Simulation summary

r²SCAN gives a complex of a silicon-for-hafnium substitution and a carbon-for-oxygen substitution in baddeleyite-type HfO2 (global-minimum configuration found for each charge state) (remark: not checked against measurements) a lowest principal value of the elastic dipole (positive if it expands the crystal) (charge +2, Fermi level at the valence band top) of -9.2 eV, a middle principal value of the elastic dipole (positive if it expands the crystal) (charge +2, Fermi level at the valence band top) of -3.4 eV and a highest principal value of the elastic dipole (positive if it expands the crystal) (charge +2, Fermi level at the valence band top) of 5.1 eV.